Calculated properties

| formula | system | method | remark | core-level F 1s binding-energy shift (relative to F bonded to Ge in gaseous GeF4) [eV] |
|---|---|---|---|---|
| α-cristobalite SiO2(101) with 4.9 single silanols per nm² | F atom (bonded to Ge) of intact adsorbed GeF4, coverage 0.61 per nm² | HSE06 ΔSCF on r²SCAN+rVV10 geometries | not checked against measurements; at best metastable, as a reacted form is lower | -2.28 |